compound  space group  case  functional  result
chalcopyrite BeSnAs$_2$  -  Sn-on-As antisite  HSE  charge-state transition level (1+/0) referenced to the VBM 0.06 eV; charge-state transition level (1+/0) under the CBM 1.27 eV; charge-state transition level (0/1−) referenced to the VBM 0.48 eV; charge-state transition level (0/1−) under the CBM 0.86 eV
YScAu  Pnma  197Au Mössbauer spectrum  r²SCAN  quadrupolar splitting for Au 2.96 mm/s; V$_{zz}$(Au) 26.3 ×10²¹ V/m²; Au quadrupolar asymmetry parameter η$_Q$ 0.62